We ran DFT-PBEsol on YNi2Si2 in I4/mmm (+2% biaxial strain parallel to (110)) (remark: without LO-TO splitting) and found that its top optical phonon is 368 cm⁻¹. When Na2HgTe2 in P2_1/m (cell parameters taken from In2HgTe2) is calculated with DFT-PBEsol (remark: without LO-TO splitting), the top optical phonon is 178 cm⁻¹. We ran DFT-PBEsol on Ti2CoAl3 in R-3m (4 GPa) (remark: without LO-TO splitting) and found that its top optical phonon is 568 cm⁻¹. When VSiO2 in R-3m is calculated with DFT-PBEsol (remark: without LO-TO splitting), the top optical phonon is 648 cm⁻¹. When osmium disilicide in Fm-3m is calculated with DFT (r2SCAN) (remark: without LO-TO splitting), the top optical phonon is 289 cm⁻¹. We ran DFT-PBEsol on RuAl5 in I4/mcm (remark: without LO-TO splitting) and found that its top optical phonon is 450 cm⁻¹. We ran DFT (r2SCAN) on RbKS5 in Cm (at 4.5 GPa) (remark: without LO-TO splitting) and found that its top optical phonon is 502 cm⁻¹. When HfSn3Zr4O2 in Fmmm is calculated with MACE-MPA-0 (machine-learned potential) (remark: without LO-TO splitting), the top optical phonon is 515 cm⁻¹. We ran PET-OMat-S+D3(BJ) (machine-learned potential) on BAlAs2 in Pmm2 (+1.5% biaxial strain parallel to (001)) (remark: without LO-TO splitting) and found that its top optical phonon is 619 cm⁻¹. We ran DFT-PBEsol on KSnH in Ama2 (remark: without LO-TO splitting) and found that its top optical phonon is 1469 cm⁻¹. When Ta2MoO8 in Cmm2 is calculated with DFT-PBEsol (remark: without LO-TO splitting), the top optical phonon is 952 cm⁻¹. When RbRaF6 in Pm-3 (+2% strain along the [001] axis, no transverse cell relaxation) is calculated with DFT-PBEsol (remark: without LO-TO splitting), the top optical phonon is 341 cm⁻¹. We ran DFT-PBEsol on CoNiAgCu in Pmm2 (remark: without LO-TO splitting) and found that its top optical phonon is 270 cm⁻¹. When CdWN2 in P63mc (on the lattice of ZnWN2) is calculated with PET-OMat-S (machine-learned potential) (remark: without LO-TO splitting), the top optical phonon is 996 cm⁻¹. We ran hybrid DFT (HSE06) on Nb4CN in P-3m1 (remark: without LO-TO splitting) and found that its top optical phonon is 646 cm⁻¹. We ran hybrid DFT (HSE06) on ZrIrZnIn in F-43m (+2% strain along the [110] axis, no transverse cell relaxation) (remark: without LO-TO splitting) and found that its top optical phonon is 196 cm⁻¹. When Ga5AlP6 in P3m1 is calculated with DFT-PBEsol (remark: without LO-TO splitting), the top optical phonon is 452 cm⁻¹. When MnPd2In in Fm-3m (-1.5% biaxial strain parallel to (001)) is calculated with DFT (r2SCAN) (remark: without LO-TO splitting), the top optical phonon is 186 cm⁻¹. We ran SevenNet-0+D3(BJ) (machine-learned potential) on TaNbO2Br4I2 in Cm (remark: without LO-TO splitting) and found that its top optical phonon is 336 cm⁻¹. We ran DFT-PBEsol on HfZrO4 in P-4m2 (at 10 GPa) (remark: without LO-TO splitting) and found that its top optical phonon is 696 cm⁻¹. When Cd4S2SeTe in I-42m is calculated with MACE-MPA-0 (machine-learned potential) (remark: without LO-TO splitting), the top optical phonon is 239 cm⁻¹. We ran DFT-PBEsol on RbLiMgSe2 in I-4m2 (remark: without LO-TO splitting) and found that its top optical phonon is 370 cm⁻¹. When BeZnHgTe3 in Cc is calculated with DFT (r2SCAN) (remark: without LO-TO splitting), the top optical phonon is 438 cm⁻¹. We ran MACE-MPA-0 (machine-learned potential) on BaSrAsI in R3m (+1.6% biaxial strain parallel to (11-20)) (remark: without LO-TO splitting) and found that its top optical phonon is 136 cm⁻¹. We ran rigid-ion Morse (force field) on zinc silicate in Cmmm (remark: without LO-TO splitting) and found that its top optical phonon is 872 cm⁻¹. When bismuth indate in Pna2_1 (+2.4% biaxial strain parallel to (001)) is calculated with DFT (r2SCAN) (remark: without LO-TO splitting), the top optical phonon is 575 cm⁻¹. We ran DFT (r2SCAN) on Sr2IrCuN2 in Pmmm (remark: without LO-TO splitting) and found that its top optical phonon is 853 cm⁻¹. We ran DFT (r2SCAN) on InBr in Cmcm (remark: without LO-TO splitting) and found that its top optical phonon is 96 cm⁻¹. When MnCo2AuN in P4/mmm (cell parameters taken from MnCo2CuN) is calculated with PET-OMat-S (machine-learned potential) (remark: without LO-TO splitting), the top optical phonon is 607 cm⁻¹. When Mg2CdO3 in P-3m1 (4 GPa) is calculated with DFT-PBEsol (remark: without LO-TO splitting), the top optical phonon is 592 cm⁻¹. When LaTi2SnC in P4/mmm is calculated with DFT (r2SCAN) (remark: doubtful: the cells may be in different spin or electronic states, so their differences needn't come from the stated change; without LO-TO splitting), the top optical phonon is 470 cm⁻¹. We ran DFT-PBEsol on Cu2In4SbAsTe4 in C222 (remark: without LO-TO splitting) and found that its top optical phonon is 205 cm⁻¹.